When CdZnTe2 (P3m1) is calculated with PET-OMAD-S (machine-learned potential), the atomic volume is 31.1 Å³/atom. We ran r2SCAN meta-GGA on VW2MoC4 (Pmm2) and found that its θD from elastic constants is 678.6 K. When Na2IBr (P4/mmm) is calculated with HSE06@PBE, the calculated energy gap is 4.84 eV. We ran PET-OMat-S+D3(BJ) (machine-learned potential) on rocksalt BaS (Fm-3m) (under biaxial strain of +2.4% in the (001) plane, other dimensions fixed) and found that its lowest zone-centre optic mode frequency (negative when imaginary) is 118.6 cm-1.